Simulation summary

FeMn5 (130) surface (Cmmm, no. 65) by r²SCAN => surface energy 2.1 J/m2